Simulation summary

NH₃ adsorbed on the (0001) face of ruthenium with an existing adlayer of 2.5 acac/nm², 1.59 nm² cell, acac: acetylacetonate by rev-vdW-DF2 => net Bader charge on the adsorbate 0.18 e, work function change on adsorption -0.05 eV, highest harmonic wavenumber of the adsorbate 3221 cm-1